θ-Al2Cu (space group I4/mcm), (101) surface, 9.4 Å film | optB88-vdW | electron work function: 4.55 eV
VOBr, Cl dopant on an O site in a sheet, x_Cl = 12.5% | DFT-PBE (remark: doubtful) | electron work function: 4.95 eV